AuSn3Sb2 (I4/mmm) by rev-vdW-DF2 -> electronic density of states near the Fermi level (within about 0.4 eV) 0.458 states/eV per atom
Ta4W3Ru (Pmmm), neutral N interstitial, 32-atom cell, from the pure elements by r²SCAN -> formation energy E_f -0.67 eV
TiCu3S4 (I-42m), neutral S vacancy, 32-atom cell, from the pure elements by DFT-LDA (remark: doubtful: it includes the strain energy of another functional's geometry) -> formation energy E_f 2.35 eV
K2YBiS4 (P2/m), neutral K vacancy (VK) (site 2 of 2), 32-atom cell, from the pure elements by HSE (remark: doubtful: it includes the strain energy of another functional's geometry) -> formation energy E_f 3.63 eV